Compound	System	Functional	Remark	Result
*RhCl3 → *RhCl2 + *Cl on Rh(111) predosed with oxygen to 9.9 atoms nm⁻²	A = 1.01 nm²	harmonic transition-state theory on rev-vdW-DF2	this method missed its lab check on clean surfaces' barriers; the layer rearranges into a higher form than its reference, and a lower one may exist; the search may have missed a lower arrangement of the layer	log₁₀ of the forward rate constant kf (s⁻¹) at 200 °C 6.6; log₁₀ of the forward rate constant kf (s⁻¹) at 300 °C 7.7; log₁₀ of the forward rate constant kf (s⁻¹) at 400 °C 8.5; log₁₀(k_−1/s⁻¹), reverse step, per site with θ = 1 for each reacting adsorbate, T = 300 °C 10.8; log₁₀ of the reaction probability per gas-surface collision at 300 °C, without blocking by the layer 0.0
Ru(acac)2(CO)2* → Ru(acac)(CO)2* + acac* on Ru(0001) with 4.4 C2H5 nm⁻² preadsorbed	1.59 nm² cell, acac: acetylacetonate	harmonic transition-state theory on optB88-vdW//rev-vdW-DF2	the same calculation in rev-vdW-DF2 missed its lab check on clean surfaces' barriers; the layer rearranges into a higher form than its reference, and a lower one may exist; the search may have missed a lower arrangement of the layer; a lower path may have been missed; may be too fast, as any rise to the separated fragments isn't counted	log₁₀ of the forward rate constant kf (s⁻¹) at 200 °C -0.5; log₁₀ of the forward rate constant kf (s⁻¹) at 300 °C 2.1; log₁₀ of the forward rate constant kf (s⁻¹) at 400 °C 3.9
the reaction AlF2* → AlF* + F* on Al/Ru-terminated RuAl(110)	-	harmonic transition-state theory on RPBE//rev-vdW-DF2	-	log₁₀ of the forward rate constant kf (s⁻¹) at 200 °C 8.0; log₁₀ of the forward rate constant kf (s⁻¹) at 300 °C 8.9; log₁₀ of the forward rate constant kf (s⁻¹) at 400 °C 9.5; log₁₀(k_−1/s⁻¹), reverse step, per site with θ = 1 for each reacting adsorbate, T = 300 °C 12.7
dissociation of adsorbed Al(CH3)2Cl into adsorbed Al(CH3)Cl and CH3 on Cl-precovered, Al-terminated θ-CuAl2(001) (8.2 Cl/nm²)	A = 1.46 nm²	harmonic transition-state theory on optB88-vdW//rev-vdW-DF2	the same calculation in rev-vdW-DF2 missed its lab check on clean surfaces' barriers; the surface itself rearranges; the layer rearranges into a higher form than its reference, and a lower one may exist; only an estimate, as no saddle converged; may be too fast, as any rise to the separated fragments isn't counted	log₁₀ of the forward rate constant kf (s⁻¹) at 200 °C -12.4; log₁₀ of the forward rate constant kf (s⁻¹) at 300 °C -8.6; log₁₀ of the forward rate constant kf (s⁻¹) at 400 °C -5.9; log₁₀ of the reaction probability per gas-surface collision at 300 °C, without blocking by the layer -20.5
the reaction Ni(dmap)2* → Ni(dmap)* + dmap* on Al/Ni-terminated NiAl(110) precovered with 1.8 dmap per nm²	1.64 nm² cell, dmap: 1-dimethylamino-2-propoxide	harmonic transition-state theory on r2SCAN+rVV10//rev-vdW-DF2	the same calculation in rev-vdW-DF2 missed its lab check on clean surfaces' barriers; the layer rearranges into a higher form than its reference, and a lower one may exist; the search may have missed a lower arrangement of the layer; DFT didn't follow the whole path; may be too fast, as any rise to the separated fragments isn't counted	log₁₀ of the forward rate constant kf (s⁻¹) at 200 °C 6.6; log₁₀ of the forward rate constant kf (s⁻¹) at 300 °C 7.7; log₁₀ of the forward rate constant kf (s⁻¹) at 400 °C 8.4
PtF6* scission to PtF5* + F* on Si-terminated PtSi (011) (axis convention b < a < c) precovered by 2.5 H nm⁻²	A = 1.58 nm²	harmonic transition-state theory on RPBE//rev-vdW-DF2	it may split as it lands; may be too fast, as any rise to the separated fragments isn't counted; further bonds break past the saddle	log₁₀ of the forward rate constant kf (s⁻¹) at 200 °C 12.7; log₁₀ of the forward rate constant kf (s⁻¹) at 300 °C 12.7; log₁₀ of the forward rate constant kf (s⁻¹) at 400 °C 12.8
elementary step Hf(HCl)(NH)Cl2* → Hf(NH)Cl2* + HCl* on HfN(100) with mixed Hf/N termination	-	harmonic transition-state theory on RPBE//rev-vdW-DF2	freeing the products takes more than this barrier; a reactant or product has no intact minimum; further bonds break past the saddle	log₁₀ of the forward rate constant kf (s⁻¹) at 200 °C 12.5; log₁₀ of the forward rate constant kf (s⁻¹) at 300 °C 12.6; log₁₀ of the forward rate constant kf (s⁻¹) at 400 °C 12.6
the reaction Cu(CH3)* + H* → Cu* + CH4* on Al/Cu-terminated η2-CuAl(001) (axes b < c < a)	-	harmonic transition-state theory on optB88-vdW//rev-vdW-DF2	the same calculation in rev-vdW-DF2 missed its lab check on barriers; a lower minimum lies just before the saddle	log10 of the forward rate constant in s⁻¹ at 200 °C, per site at unit coverages 0.7; log10 of the forward rate constant in s⁻¹ at 300 °C, per site at unit coverages 3.0; log10 of the forward rate constant in s⁻¹ at 400 °C, per site at unit coverages 4.6
surface reaction SiF* + H* → HF* + Si* on the Ir(100) surface	-	harmonic transition-state theory on r2SCAN+rVV10//rev-vdW-DF2	the same calculation in rev-vdW-DF2 missed its lab check on barriers	log10 of the forward rate constant in s⁻¹ at 200 °C, per site at unit coverages -13.5; log10 of the forward rate constant in s⁻¹ at 300 °C, per site at unit coverages -8.8; log10 of the forward rate constant in s⁻¹ at 400 °C, per site at unit coverages -5.5; log₁₀(k_−1/s⁻¹), reverse step, per site with θ = 1 for each reacting adsorbate, T = 300 °C 10.2
reaction CoCp(CO)* → Co(CO)* + (Cp)* on Co/Si-terminated CoSi2(110)	-	harmonic transition-state theory on r2SCAN+rVV10//rev-vdW-DF2	the same calculation in rev-vdW-DF2 missed its lab check on barriers; the path may rise further; only an estimate, as no saddle converged	log₁₀ of the forward rate constant kf (s⁻¹) at 200 °C -5.7; log₁₀ of the forward rate constant kf (s⁻¹) at 300 °C -2.4; log₁₀ of the forward rate constant kf (s⁻¹) at 400 °C 0.0; log₁₀(k_−1/s⁻¹), reverse step, per site with θ = 1 for each reacting adsorbate, T = 300 °C -9.0
the reaction Mo((CH3)3CN)2Cl2* → Mo(CH3C(CH2)(CH3)N)((CH3)3CN)Cl2* + H* on Mo(110) precovered with 14.3 Zn per nm²	1.75 nm² cell	harmonic transition-state theory on optB88-vdW//rev-vdW-DF2	the same calculation in rev-vdW-DF2 missed its lab check on clean surfaces' barriers; an adsorbed state may be short-lived; may be too fast, as any rise to the separated fragments isn't counted	log₁₀ of the forward rate constant kf (s⁻¹) at 200 °C -4.8; log₁₀ of the forward rate constant kf (s⁻¹) at 300 °C -1.8; log₁₀ of the forward rate constant kf (s⁻¹) at 400 °C 0.3
cleavage of the ring–SiCl2 bond in cyclo[C(CH2CH3)(SiCl2)CHCHCHCH]*, giving (EtCp)* and SiCl2*, on the (010) face of NiSi terminated by Ni/Si (axes b < a < c)	-	harmonic transition-state theory on RPBE//rev-vdW-DF2	may include a sideways shift of the top layer, which this method favours	log₁₀ of the forward rate constant kf (s⁻¹) at 200 °C 2.1; log₁₀ of the forward rate constant kf (s⁻¹) at 300 °C 4.0; log₁₀ of the forward rate constant kf (s⁻¹) at 400 °C 5.4; log₁₀(k_−1/s⁻¹), reverse step, per site with θ = 1 for each reacting adsorbate, T = 300 °C 0.8